The reaction O-H* + HfCp(OMe)3 → O-Hf(C5H5)(OMe)2* + MeOH (HfCp(OMe)3 = (cyclopentadienyl)trimethoxohafnium) at a full inhibitor layer of acetic acid (bound by AcOH + OH* → C2H3O2* + H2O; 3.4 per nm²), less one molecule per cell, on amorphous SiO2 surface with an OH density of 4.1 nm⁻² (1.45 nm² cell, gas at 10 Pa) was studied in transition-state theory on optB88-vdW//r2SCAN+rVV10 (remark: not checked against measurements; one patch of a glass that a learned potential made; the slab has a lower form; with estimated vibrations), where its lg(r_net / s⁻¹) per site, competing pathways excluded, T = 150 °C equals 4.1, its lg(r_net / s⁻¹) per site, competing pathways excluded, T = 250 °C equals 3.2 and its lg(r_net / s⁻¹) per site, competing pathways excluded, T = 350 °C equals 2.0.
The ligand transfer F* + AlCl(CH3)2 → CH3* + AlFCl(CH3), which hands CH3 to the added Hf atom (originally bonded to 6 F) on HfF4(100) with one added HfF4 unit (1.52 nm² cell) was studied in r2SCAN+rVV10, where its Bader charge of the reacting Hf atom at the transition state equals 2.77 e, its Bader charge of the reacting F atom at the transition state equals -0.86 e, its Bader charge of the reacting Al atom at the transition state equals 2.48 e and its Bader charge of the reacting C atom at the transition state equals -0.66 e.
Bis(ethylcyclopentadienyl)ruthenium adsorbed on a full inhibitor layer of pyridine (bound by pyridine → pyridine*; 2.5 per nm²) on bare Ru(0001) surface (1.57 nm² cell) was studied in r2SCAN+rVV10 (remark: not checked against measurements), where its E_ads of the molecule (negative = bound) equals -0.93 eV.
H at the coincidence interface of Rh(111) with Ti(0001) (most stable site, one solute atom per 1.00 nm², matched at 16:13 surface cells, rotated by 13.9°, Ti strained by 1.6% and 1.6%) was studied in r2SCAN (remark: an idealized interface, with no sites tried inside the Ti), where its shortest H–Ti interatomic distance involving the solute equals 1.85 Å, its μ_Hirshfeld(H solute) equals 0.00 Bohr magnetons and its Voronoi volume of the H solute equals 10.4 Å^3.
the gas-phase dissociative electron attachment e⁻ + V(SH)2 → V(SH)⁻ + SH was studied in B2GP-PLYP-D3(BJ)//ωB97X-D3(BJ) (remark: not checked against measurements), where its thermochemical threshold E_th(0 K) equals 2.47 eV.
Within HSE06 on r2SCAN geometries, an O atom (neighbours Ga at 1.90 Å (which has 3 O), Zn at 1.98 Å (4 O), Zn at 2.08 Å (4 O), Zn at 2.09 Å (4 O); 3.1 Å from the defect) at an O vacancy (charge +1; the missing O was bonded to 2 Ga and 2 Zn; nearest metals Ga at 1.8 Å, Ga at 1.8 Å, Zn at 2.3 Å, Zn at 2.4 Å and Zn at 3.5 Å) in amorphous Ga-Zn mixed oxide with a molar Ga-to-Zn ratio of 1:1 (remark: a learned potential made the glass; this form is never the stable one in HSE06) is found to have a s-like net spin within the atom's PAW radius of 0.007 electrons and a p spin population ρ_p inside the atom's PAW sphere of 0.047 electrons.
a neutral Ti atom interacting with a neutral Ir atom in vacuum (lowest electronic state found, head-on collision, by centre-of-mass energy) was studied in scalar-relativistic ωB97M-V (remark: not checked against measurements; lacks spin-orbit coupling, which matters here), where its apsis of the collision at 1 eV equals 1.586 Å, its apsis of the collision at 3 eV equals 1.535 Å, its apsis of the collision at 10 eV equals 1.424 Å, its apsis of the collision at 30 eV equals 1.268 Å and its apsis of the collision at 100 eV equals 1.054 Å.
Within DD-RSH-CAM, Al substituting for Dy in C-type dysprosium sesquioxide (on the 8a site with 6 O neighbours at a mean 2.28 Å) (remark: this charge state isn't settled) is found to have a distance between Al and its nearest neighbor O in the +4 charge state of 1.72 Å, a magnitude of the Al displacement from its lattice site for defect charge +4 of 0.77 Å, a distance between Al and its nearest neighbor O in the +3 charge state of 1.75 Å, a magnitude of the Al displacement from its lattice site for defect charge +3 of 0.62 Å, a distance between Al and its nearest neighbor O in the +2 charge state of 1.81 Å and a magnitude of the Al displacement from its lattice site for defect charge +2 of 0.35 Å.
Within harmonic transition-state theory on optB88-vdW//rev-vdW-DF2, the reaction CH3C(O)CHCHCHCH* + O* → CH3C(O)CHCCHCH* + OH* on the Ir(111) surface (remark: the same calculation in rev-vdW-DF2 missed its lab check on barriers) is found to have a log10(k_f/s⁻¹) at 200 °C, per site at unit coverages of -0.2, a log10(k_f/s⁻¹) at 300 °C, per site at unit coverages of 2.2, a log10(k_f/s⁻¹) at 400 °C, per site at unit coverages of 3.9 and a log10 of the site-normalized backward rate constant in s⁻¹ at unit coverages, 300 °C of 1.9.
Y3GaC (Pm-3m) (r2SCAN structure) was studied in HSE06 (remark: its Fermi surface is small, so slight doping could change this greatly), where its specific Sharvin conductance, (001) plane equals 0.0291 ×10¹⁵ S/m², its specific Sharvin conductance, (110) plane equals 0.0264 ×10¹⁵ S/m² and its specific Sharvin conductance, (111) plane equals 0.0269 ×10¹⁵ S/m².
The reaction O-H* + Hf(NMe2)4 → O-Hf(NMe2)3* + HNMe2 (Hf(NMe2)4 = tetrakis(dimethylamido)hafnium) on monoclinic HfO2(-111) hydroxylated to 2.3 OH/nm² at terminal sites and 2.3 OH/nm² at bridging sites (1.31 nm² cell) was studied in ωB97M-V//r2SCAN+rVV10 (remark: not checked against measurements), where its adsorbed-product state energy with respect to the isolated reactants equals -3.42 eV, its E(separated products) − E(separated reactants) equals -2.85 eV and its energy of desorption of the volatile product equals 0.58 eV.
dissociation of adsorbed TaCl2 into TaCl* and Cl* on Si-terminated TaSi2(10-12) was studied in r2SCAN+rVV10//rev-vdW-DF2 (remark: this method puts whole depositions too far uphill), where its energy of reaction with all species adsorbed separately equals -0.21 eV.